MgGa3O [Pm-3m]
functional: DFT-LDA
lowest q = 0 optical phonon frequency ν_opt (minus sign if imaginary): -173.0 1/cm

orthorhombic GaAlAsSb [Pmm2, No. 25], ε_biax = -1% in the (001) plane
functional: r2SCAN meta-GGA
atomic volume: 25.6 Å³/atom